According to r²SCAN+U (on a learned potential's structures, which DFT didn't relax again where its forces were small, with any size correction from that potential's own relaxations), monoclinic potassium chromium trifluoride (ion: F, by: vacancy, directions: 1) has an E_m(V_F) along the lowest-barrier path of 0.531 eV.
At the r²SCAN+U (on a learned potential's structures, which DFT didn't relax again where its forces were small, with any size correction from that potential's own relaxations) level, ErCrF₆ (Fm3̄m, no. 225) shows an E_m(V_F) along the lowest-barrier path of 0.771 eV.